clean Cu(111) vs. amorphous Al2O3 with 7.2 OH/nm², initial uptake of Hf(NO3)4 with no inhibitor, precursor at 10 Pa / transition-state theory on rev-vdW-DF2//r2SCAN+rVV10 (no better than guessing on published processes) (remark: this method missed its lab check on sticking probabilities; first steps on ideal surfaces, not a film's selectivity; one patch of a glass that a learned potential made; the slab has a lower form; this approach missed its lab check on selectivity; uptake on Al2O3 may be too high; uptake on Cu(111) may be too high) / log10 of the uptake rate on Cu(111) over that on Al2O3 (150 °C): 0.0 / log10 of the uptake rate on Cu(111) over that on Al2O3 (250 °C): 0.0 / log10 of the uptake rate on Cu(111) over that on Al2O3 (350 °C): 0.3